Relaxed structures from a DFT study of interstitial He at the perfect screw dislocation in Si (Fd-3m)

They can include metastable forms and reference structures, such as a clean host or a free molecule. Learned potentials proposed many of the starting structures, and made any amorphous part.

The defect in the dipole's cell (HeSi576), relaxed in r2SCAN:
577
Lattice="20.3435 -18.8596 1.9249 19.8426 18.8596 -1.9245 0 0 15.3992" pbc="T T T"
Si 28.891 9.816 -0.953
Si 13.285 8.965 -0.689
Si 26.655 9.078 -0.728
Si 13.28 6.609 -0.626
Si 15.505 9.772 -0.551
Si 24.412 13.011 -0.572
Si 17.764 5.876 -0.46
Si 24.44 5.924 -0.53
Si 19.974 9.039 -0.491
Si 22.195 9.845 -0.533
Si 15.505 12.129 -0.518
Si 22.189 12.203 -0.482
Si 19.982 6.683 -0.449
Si 17.723 12.933 -0.442
Si 17.792 3.522 -0.321
Si 17.702 15.288 -0.311
Si 19.913 16.105 -0.289
Si 13.569 -0.453 0.047
Si 15.734 0.364 -0.03
Si 39.063 0.386 0.01
Si 19.852 18.457 -0.044
Si 5.596 0.442 0.081
Si 28.803 0.548 0.318
Si 24.647 -3.5 0.392
Si 13.504 -2.811 0.358
Si 5.487 2.787 0.358
Si 34.53 3.47 0.393
Si 26.868 -2.686 0.534
Si 32.313 2.647 0.519
Si 11.319 -3.701 0.643
Si 7.718 3.51 0.607
Si 11.307 -6.021 0.719
Si 7.711 5.885 0.702
Si 29.145 -6.669 0.836
Si 30.016 6.675 0.852
Si 30.022 9.033 0.925
Si 9.055 -6.685 1.045
Si 9.926 6.653 1.049
Si 9.926 9.017 0.969
Si 31.361 -5.904 1.187
Si 27.762 6.02 1.184
Si 12.162 9.759 1.192
Si 25.545 9.853 1.245
Si 31.354 -3.53 1.284
Si 12.204 2.678 1.349
Si 27.748 3.705 1.281
Si 14.41 5.845 1.346
Si 25.544 12.217 1.304
Si 6.763 -2.663 1.379
Si 16.632 6.645 1.44
Si 23.324 6.707 1.406
Si 16.627 9.001 1.391
Si 23.318 9.065 1.375
Si 18.847 9.806 1.434
Si 14.381 12.911 1.395
Si 4.544 -3.486 1.502
Si 33.585 -2.805 1.533
Si 25.566 2.798 1.534
Si 14.425 3.486 1.492
Si 21.105 5.904 1.483
Si 18.839 12.161 1.477
Si 21.057 12.968 1.467
Si 10.285 -0.549 1.601
Si 18.916 2.736 1.637
Si 21.128 3.547 1.615
Si 21.029 15.322 1.607
Si 33.482 -0.46 1.814
Si 25.503 0.437 1.828
Si 23.337 -0.38 1.912
Si 2.198 0.417 1.907
Si 12.404 0.354 1.881
Si 18.985 0.385 1.902
Si 35.704 0.359 1.913
Si 16.779 -0.431 1.953
Si 6.676 -0.338 2.028
Si 19.159 -16.122 2.181
Si 21.369 -15.305 2.202
Si 21.279 -3.539 2.206
Si 16.831 -2.784 2.184
Si 21.348 -12.95 2.332
Si 19.089 -6.7 2.337
Si 21.307 -5.893 2.347
Si 14.619 -3.589 2.289
Si 23.489 -2.722 2.251
Si 35.659 2.703 2.268
Si 4.362 3.576 2.284
Si 16.882 -12.22 2.374
Si 23.567 -12.147 2.407
Si 16.876 -9.862 2.424
Si 23.566 -9.789 2.439
Si 19.097 -9.057 2.38
Si 14.632 -5.944 2.42
Si 14.659 -13.026 2.465
Si 25.791 -6.626 2.511
Si 10.154 -2.773 2.511
Si 12.415 -9.089 2.624
Si 25.786 -8.981 2.576
Si 12.417 -6.741 2.631
Si 28.041 -3.493 2.578
Si 31.155 3.481 2.563
Si 28.028 -5.861 2.699
Si 8.813 2.869 2.654
Si 31.152 5.847 2.7
Si 28.802 0.564 2.821
Si 8.71 0.563 2.931
Si 28.892 9.831 2.904
Si 7.934 -5.866 3.037
Si 11.059 5.85 3.042
Si 32.51 -6.75 3.109
Si 28.909 2.87 3.106
Si 7.946 -3.497 3.155
Si 30.249 -2.772 3.227
Si 11.061 3.483 3.182
Si 13.284 6.634 3.23
Si 26.658 6.726 3.167
Si 13.279 8.996 3.167
Si 26.66 9.081 3.151
Si 24.438 5.935 3.331
Si 15.505 9.78 3.3
Si 22.192 9.838 3.315
Si 15.499 12.136 3.332
Si 24.408 13 3.268
Si 17.757 5.869 3.388
Si 19.977 6.677 3.397
Si 19.971 9.033 3.357
Si 22.187 12.195 3.365
Si 17.717 12.94 3.409
Si 34.714 -3.593 3.45
Si 3.395 -2.717 3.484
Si 15.564 2.698 3.473
Si 17.78 3.513 3.524
Si 24.454 3.58 3.456
Si 17.695 15.296 3.543
Si 36.926 -2.786 3.554
Si 22.244 2.769 3.563
Si 19.906 16.108 3.566
Si 26.764 -0.342 3.704
Si 3.242 -0.377 3.822
Si 36.878 -0.433 3.786
Si 15.603 0.356 3.827
Si 22.29 0.418 3.826
Si 39.084 0.384 3.836
Si 19.834 18.458 3.831
Si 13.378 -0.459 3.929
Si 20.1 -0.402 3.854
Si 5.407 0.437 3.899
Si 32.5 0.356 3.859
Si 22.495 -16.093 4.101
Si 18.033 -15.345 4.141
Si 17.951 -3.57 4.124
Si 20.162 -2.754 4.101
Si 30.382 -0.55 4.14
Si 24.636 -3.486 4.239
Si 13.489 -2.803 4.207
Si 5.473 2.796 4.21
Si 18.008 -12.988 4.278
Si 24.688 -12.93 4.335
Si 20.228 -12.18 4.267
Si 20.221 -9.822 4.308
Si 22.444 -9.017 4.349
Si 15.755 -6.727 4.332
Si 22.438 -6.658 4.297
Si 17.973 -5.924 4.256
Si 34.521 3.486 4.254
Si 13.54 -12.243 4.437
Si 15.758 -9.084 4.365
Si 24.661 -5.849 4.392
Si 26.856 -2.666 4.356
Si 32.299 2.679 4.396
Si 26.911 -12.149 4.505
Si 13.539 -9.889 4.502
Si 26.911 -9.794 4.517
Si 11.258 -3.526 4.458
Si 7.658 3.686 4.494
Si 11.266 -5.9 4.556
Si 7.67 6.005 4.568
Si 29.148 -6.685 4.69
Si 30.019 6.652 4.692
Si 29.141 -9.043 4.764
Si 9.93 9.025 4.821
Si 30.019 9.015 4.767
Si 9.05 -6.666 4.904
Si 9.923 6.667 4.894
Si 31.401 -6.023 5.019
Si 27.802 5.888 5.041
Si 31.413 -3.704 5.094
Si 27.81 3.514 5.144
Si 12.16 9.775 5.068
Si 25.529 9.876 5.095
Si 6.772 -2.695 5.2
Si 12.214 2.649 5.227
Si 14.409 5.832 5.194
Si 16.627 8.999 5.239
Si 23.312 9.068 5.227
Si 25.53 12.229 5.158
Si 4.551 -3.502 5.34
Si 14.434 3.469 5.345
Si 21.096 5.908 5.333
Si 16.632 6.64 5.29
Si 23.313 6.711 5.259
Si 18.849 9.805 5.282
Si 18.843 12.162 5.323
Si 14.383 12.912 5.254
Si 21.063 12.971 5.314
Si 33.598 -2.813 5.38
Si 25.578 2.787 5.381
Si 8.691 0.532 5.452
Si 18.905 2.737 5.483
Si 21.116 3.553 5.462
Si 21.04 15.328 5.452
Si 25.684 0.441 5.646
Si 33.664 -0.454 5.692
Si 6.572 -0.371 5.732
Si 18.964 0.384 5.725
Si 16.775 -0.435 5.754
Si 23.459 -0.373 5.754
Si 2.197 0.415 5.806
Si 35.83 0.36 5.77
Si 12.3 0.324 5.875
Si 19.167 -16.125 6.027
Si 21.378 -15.314 6.048
Si 16.823 -2.786 6.024
Si 14.613 -3.595 6.133
Si 21.288 -3.53 6.06
Si 23.504 -2.715 6.11
Si 35.676 2.7 6.11
Si 4.358 3.574 6.14
Si 21.354 -12.958 6.181
Si 16.883 -12.213 6.227
Si 19.099 -9.051 6.233
Si 19.093 -6.695 6.19
Si 21.312 -5.887 6.199
Si 14.662 -13.016 6.326
Si 23.573 -12.154 6.257
Si 16.878 -9.855 6.276
Si 23.566 -9.798 6.288
Si 14.63 -5.95 6.26
Si 12.407 -9.09 6.446
Si 25.792 -9.015 6.419
Si 12.408 -6.733 6.432
Si 25.786 -6.653 6.355
Si 28.009 -3.503 6.401
Si 8.822 2.755 6.361
Si 31.124 3.481 6.441
Si 28.011 -5.869 6.542
Si 10.163 -2.882 6.504
Si 31.135 5.85 6.558
Si 30.361 -0.582 6.656
Si 28.89 9.815 6.747
Si 10.266 -0.577 6.78
Si 7.917 -5.861 6.896
Si 30.257 -2.888 6.933
Si 11.043 5.846 6.885
Si 32.505 -6.73 7.005
Si 7.916 -3.496 7.034
Si 11.03 3.478 7.004
Si 26.652 6.726 6.966
Si 13.285 8.965 7.011
Si 26.655 9.075 6.972
Si 28.915 2.761 7.087
Si 13.28 6.61 7.074
Si 15.505 9.772 7.149
Si 24.411 13.012 7.129
Si 17.763 5.876 7.24
Si 24.437 5.928 7.171
Si 19.973 9.04 7.209
Si 22.194 9.845 7.168
Si 15.505 12.129 7.181
Si 22.188 12.204 7.219
Si 34.71 -3.593 7.305
Si 3.414 -2.719 7.326
Si 15.581 2.706 7.333
Si 24.447 3.573 7.298
Si 19.981 6.683 7.252
Si 17.723 12.933 7.257
Si 36.92 -2.784 7.414
Si 22.235 2.767 7.402
Si 17.791 3.522 7.38
Si 17.702 15.288 7.388
Si 19.913 16.104 7.41
Si 32.394 0.321 7.564
Si 22.277 0.413 7.626
Si 13.569 -0.453 7.747
Si 3.372 -0.375 7.68
Si 20.073 -0.404 7.679
Si 26.662 -0.375 7.686
Si 36.875 -0.434 7.683
Si 15.733 0.364 7.669
Si 39.064 0.386 7.71
Si 19.852 18.456 7.656
Si 5.597 0.442 7.78
Si 20.151 -2.754 7.946
Si 22.49 -16.091 7.962
Si 18.042 -15.34 7.985
Si 17.94 -3.566 7.97
Si 28.781 0.531 7.975
Si 18.013 -12.986 8.125
Si 20.231 -12.18 8.113
Si 22.437 -6.664 8.146
Si 17.964 -5.922 8.105
Si 24.644 -3.505 8.091
Si 13.503 -2.812 8.058
Si 5.487 2.787 8.058
Si 34.524 3.468 8.092
Si 24.69 -12.929 8.194
Si 20.223 -9.824 8.155
Si 15.751 -9.083 8.216
Si 22.444 -9.02 8.197
Si 15.745 -6.726 8.183
Si 24.66 -5.864 8.239
Si 26.865 -2.698 8.232
Si 32.305 2.645 8.217
Si 13.524 -12.232 8.29
Si 11.318 -3.702 8.343
Si 7.719 3.51 8.307
Si 26.905 -12.129 8.404
Si 13.523 -9.867 8.35
Si 26.908 -9.778 8.395
Si 11.306 -6.021 8.419
Si 7.711 5.884 8.402
Si 29.145 -6.673 8.535
Si 29.145 -9.036 8.615
Si 30.013 6.668 8.55
Si 30.021 9.028 8.623
Si 9.054 -6.686 8.745
Si 9.926 6.653 8.749
Si 9.926 9.016 8.67
Si 31.361 -5.907 8.883
Si 27.762 6.002 8.877
Si 12.162 9.76 8.892
Si 25.545 9.852 8.943
Si 31.356 -3.534 8.977
Si 12.204 2.678 9.049
Si 27.75 3.681 8.959
Si 14.41 5.845 9.046
Si 25.544 12.216 9.003
Si 6.763 -2.663 9.079
Si 16.632 6.645 9.14
Si 23.324 6.707 9.108
Si 16.626 9.001 9.091
Si 23.318 9.065 9.076
Si 18.847 9.806 9.134
Si 14.381 12.911 9.094
Si 4.544 -3.485 9.202
Si 33.586 -2.805 9.231
Si 25.562 2.792 9.227
Si 14.425 3.487 9.192
Si 21.104 5.903 9.183
Si 18.839 12.161 9.177
Si 21.056 12.968 9.167
Si 10.285 -0.549 9.302
Si 18.916 2.735 9.338
Si 21.128 3.547 9.317
Si 21.029 15.322 9.307
Si 33.478 -0.459 9.508
Si 25.481 0.43 9.506
Si 23.32 -0.386 9.606
Si 2.199 0.417 9.607
Si 12.404 0.354 9.581
Si 18.985 0.385 9.6
Si 35.702 0.358 9.61
Si 16.779 -0.432 9.652
Si 6.676 -0.338 9.728
Si 19.158 -16.122 9.881
Si 21.369 -15.306 9.902
Si 21.274 -3.542 9.904
Si 16.83 -2.785 9.884
Si 23.484 -2.727 9.949
Si 21.348 -12.951 10.032
Si 19.086 -6.702 10.036
Si 21.305 -5.896 10.046
Si 14.618 -3.59 9.989
Si 35.655 2.702 9.967
Si 4.362 3.576 9.984
Si 16.88 -12.222 10.073
Si 23.566 -12.148 10.107
Si 16.874 -9.864 10.123
Si 23.565 -9.79 10.139
Si 19.096 -9.059 10.08
Si 14.631 -5.945 10.119
Si 14.657 -13.028 10.165
Si 25.79 -6.629 10.211
Si 10.154 -2.773 10.21
Si 12.413 -9.092 10.324
Si 25.785 -8.984 10.276
Si 12.416 -6.743 10.33
Si 28.042 -3.502 10.276
Si 31.146 3.474 10.261
Si 28.028 -5.868 10.398
Si 8.813 2.869 10.354
Si 31.149 5.841 10.399
Si 28.795 0.537 10.477
Si 8.71 0.563 10.631
Si 28.893 9.83 10.603
Si 7.934 -5.866 10.737
Si 11.059 5.85 10.742
Si 32.51 -6.75 10.809
Si 28.9 2.85 10.798
Si 26.661 9.078 10.847
Si 7.946 -3.497 10.855
Si 30.253 -2.785 10.922
Si 11.061 3.483 10.882
Si 13.284 6.635 10.93
Si 26.659 6.722 10.858
Si 13.278 8.997 10.867
Si 24.44 5.929 11.03
Si 15.505 9.78 11
Si 22.192 9.838 11.015
Si 15.498 12.136 11.032
Si 24.408 13 10.967
Si 34.713 -3.593 11.149
Si 17.757 5.869 11.088
Si 19.977 6.676 11.098
Si 19.971 9.033 11.057
Si 22.187 12.195 11.065
Si 17.717 12.94 11.109
Si 3.395 -2.717 11.184
Si 15.564 2.698 11.173
Si 17.781 3.512 11.225
Si 24.462 3.574 11.158
Si 17.694 15.296 11.242
Si 36.926 -2.786 11.253
Si 22.248 2.767 11.263
Si 19.905 16.108 11.265
Si 26.728 -0.366 11.365
Si 3.242 -0.377 11.522
Si 36.877 -0.433 11.483
Si 15.605 0.355 11.527
Si 22.286 0.416 11.525
Si 39.083 0.384 11.535
Si 19.832 18.458 11.531
Si 13.38 -0.46 11.629
Si 20.097 -0.403 11.554
Si 5.407 0.437 11.599
Si 32.501 0.354 11.554
Si 22.495 -16.093 11.801
Si 18.03 -15.346 11.84
Si 17.95 -3.571 11.824
Si 20.161 -2.755 11.801
Si 30.389 -0.567 11.82
Si 24.63 -3.492 11.937
Si 13.489 -2.804 11.907
Si 5.473 2.796 11.909
Si 18.006 -12.99 11.977
Si 24.688 -12.93 12.034
Si 20.226 -12.181 11.967
Si 20.22 -9.824 12.007
Si 22.442 -9.019 12.049
Si 15.754 -6.728 12.031
Si 22.436 -6.661 11.996
Si 17.972 -5.926 11.955
Si 26.849 -2.677 12.048
Si 34.516 3.485 11.954
Si 13.536 -12.246 12.137
Si 15.756 -9.086 12.064
Si 24.658 -5.853 12.091
Si 32.294 2.678 12.095
Si 26.911 -12.149 12.205
Si 13.537 -9.892 12.202
Si 26.911 -9.794 12.217
Si 11.258 -3.526 12.157
Si 7.658 3.686 12.193
Si 11.266 -5.901 12.255
Si 7.67 6.005 12.268
Si 29.148 -6.685 12.391
Si 30.02 6.654 12.391
Si 29.14 -9.043 12.465
Si 9.93 9.026 12.521
Si 30.021 9.017 12.467
Si 9.05 -6.667 12.603
Si 9.923 6.668 12.594
Si 31.401 -6.024 12.72
Si 27.801 5.9 12.737
Si 31.414 -3.705 12.797
Si 12.16 9.776 12.769
Si 25.531 9.874 12.791
Si 6.772 -2.695 12.899
Si 12.214 2.649 12.926
Si 27.821 3.537 12.856
Si 14.41 5.832 12.893
Si 16.627 8.999 12.938
Si 23.313 9.066 12.926
Si 25.53 12.228 12.857
Si 4.551 -3.502 13.039
Si 14.434 3.469 13.045
Si 21.098 5.906 13.032
Si 16.632 6.64 12.99
Si 23.316 6.709 12.958
Si 18.849 9.805 12.981
Si 18.843 12.162 13.023
Si 14.383 12.912 12.954
Si 21.063 12.971 13.014
Si 33.599 -2.814 13.08
He 28.339 0.875 13.094
Si 25.593 2.778 13.081
Si 8.691 0.532 13.151
Si 18.908 2.736 13.183
Si 21.12 3.551 13.163
Si 21.04 15.328 13.151
Si 25.666 0.424 13.334
Si 33.667 -0.455 13.389
Si 6.572 -0.371 13.432
Si 18.966 0.384 13.427
Si 16.777 -0.435 13.455
Si 23.447 -0.376 13.458
Si 2.196 0.416 13.506
Si 35.831 0.36 13.467
Si 12.301 0.324 13.575
Si 19.166 -16.125 13.725
Si 21.377 -15.314 13.747
Si 16.824 -2.785 13.724
Si 14.614 -3.595 13.833
Si 21.287 -3.532 13.76
Si 23.502 -2.718 13.81
Si 35.676 2.701 13.808
Si 4.358 3.575 13.84
Si 21.354 -12.958 13.88
Si 16.882 -12.214 13.926
Si 19.098 -9.052 13.932
Si 19.092 -6.695 13.89
Si 21.311 -5.888 13.899
Si 14.66 -13.017 14.026
Si 23.573 -12.154 13.957
Si 16.877 -9.856 13.976
Si 23.566 -9.797 13.988
Si 14.631 -5.949 13.96
Si 12.408 -9.089 14.145
Si 25.793 -9.014 14.119
Si 12.408 -6.732 14.132
Si 25.786 -6.651 14.054
Si 28.008 -3.497 14.101
Si 8.822 2.755 14.06
Si 31.131 3.491 14.148
Si 28.011 -5.864 14.241
Si 10.164 -2.883 14.204
Si 31.138 5.859 14.259
Si 30.379 -0.583 14.375
Si 10.267 -0.577 14.48
Si 7.918 -5.862 14.595
Si 30.258 -2.888 14.638
Si 11.043 5.846 14.585
Si 32.504 -6.729 14.707
Si 7.916 -3.496 14.734
Si 11.03 3.478 14.704
Si 26.652 6.731 14.666
Si 28.926 2.804 14.827
Si 34.71 -3.593 15.005
Si 3.414 -2.719 15.026
Si 15.581 2.706 15.032
Si 24.456 3.567 14.996
Si 36.92 -2.784 15.114
Si 22.241 2.767 15.102
Si 32.407 0.321 15.267
Si 22.281 0.414 15.334
Si 3.372 -0.375 15.379
Si 20.076 -0.403 15.383
Si 26.678 -0.36 15.393
Si 36.874 -0.434 15.383
Si 20.153 -2.753 15.647
Si 22.489 -16.091 15.661
Si 18.042 -15.339 15.684
Si 17.942 -3.565 15.671
Si 18.014 -12.985 15.824
Si 20.232 -12.179 15.812
Si 22.439 -6.661 15.846
Si 17.966 -5.921 15.805
Si 24.69 -12.929 15.894
Si 20.224 -9.823 15.855
Si 15.753 -9.081 15.915
Si 22.445 -9.018 15.897
Si 15.746 -6.724 15.883
Si 24.662 -5.859 15.938
Si 13.527 -12.227 15.99
Si 26.905 -12.128 16.103
Si 13.525 -9.863 16.05
Si 26.909 -9.777 16.095
Si 29.144 -9.033 16.315
